Simulation summary

At the r2SCAN + spin-orbit coupling level, MoFe$_{2}$Pt$_{9}$ (P4/mmm) shows an orbital moment of Mo for c-axis magnetisation of 0.019 Bohr magnetons, an orbital moment of Fe for c-axis magnetisation of 0.046 Bohr magnetons, a Mo orbital moment for magnetization along the a axis of 0.011 Bohr magnetons and a Fe orbital moment for magnetization along the a axis of 0.063 Bohr magnetons.